Computed values

According to PET-OMAD-S (machine-learned potential), As replacing Se (AsSe) in monoclinic CuIn2S2Se2 [C2, no. 5] (site fraction 1/10) has a substitution energy of 1.00 eV.

According to SevenNet-l3i5 (machine-learned potential), Bi substituting for Sn (site 3 of 3) in ScFe6Sn6 [P6/mmm] (1 in 18) has a substitution energy of 0.78 eV.

At the TM level, La substituting for Y in YFeC [P42/mmc] (1 in 8) (remark: doubtful: it includes the strain energy of another functional's geometry) shows a substitution energy of 0.83 eV.

According to r²SCAN, Pt replacing Fe (PtFe) in cubic Fe2Al3Si [Fd-3m, no. 227] (site fraction 1/8) (remark: doubtful: the cells may be in different spin or electronic states, so their differences needn't come from the stated change) has a substitution energy of -1.36 eV.

At the PBEsol level, Ag replacing Zn (AgZn) in cubic Y2ZnAl [Fm-3m, no. 225] (site fraction 1/8) shows a substitution energy of 0.14 eV.

According to r²SCAN, As replacing Se (AsSe) (3-fold site) in a sheet of Bi2Sb2Se3Te3 (site fraction 1/6) has a substitution energy of 1.25 eV.

At the r2SCAN+SOC level, As replacing S (AsS) (next to 3 Mo) in monoclinic TiMo3S2Se6 [Cm, no. 8] (site fraction 1/4) (remark: doubtful: it includes the strain energy of another functional's geometry) shows a substitution energy of 1.84 eV.

At the r²SCAN level, Si replacing Al (SiAl) in rhombohedral Hf2WAl3 [R-3m, no. 166] (site fraction 1/12) shows a substitution energy of -0.14 eV.

At the PET-OMat-S (machine-learned potential) level, Mg replacing Si (MgSi) in α-diplatinum silicide (site fraction 1/8) shows a substitution energy of 0.36 eV.

At the PBEsol level, Pt replacing Rh (PtRh) (8-fold site) in rhombohedral Sc3Rh4Ga [R-3m, no. 166] (site fraction 1/16) shows a substitution energy of -0.02 eV.

According to LDA, Zr substituting for Hf in CaHf2Ir2 [I4/mmm] (1 in 10) (remark: doubtful: it includes the strain energy of another functional's geometry) has a substitution energy of 0.19 eV.

According to PBEsol, Cr substituting for Fe in FePt2Zn [P4/mmm] (1 in 8) (remark: doubtful) has a substitution energy of -0.11 eV.